| Crystal | Space group | Method | Result |
|---|---|---|---|
| MgCo₂Be₈Si | No. 156 | r2SCAN meta-GGA | rigidity modulus 145 GPa; Young's modulus 330 GPa |
| AgCoF5 | C2/c | r²SCAN+U+rVV10 | maximum local magnetic moment 3.05 μ_B; spontaneous magnetization 0.00 T; energy of the lowest non-ferromagnetic order relative to the ferromagnetic state -26 meV per magnetic atom |